PBE0-D3(BJ) run on the gas-phase reaction Ta(SiH3)F4 → Ta(SiH3)F3 + F finished: bond dissociation enthalpy, ΔH_298 = 564.1 kJ/mol, entropy change of the reaction at 298 K and 1 bar = 157 J/(mol K)
ωB97M-V//PBE0-D3(BJ) run on gas-phase reaction HfCl2(NMe2)2 → HfCl2(NMe2) + NMe2 (remark: not checked against measurements) finished: bond dissociation enthalpy, ΔH_298 = 396.1 kJ/mol, ΔrG (298 K, 1 bar) = 342 kJ/mol, ΔrG (500 K, 1 bar) = 304 kJ/mol, ΔrG (700 K, 1 bar) = 267 kJ/mol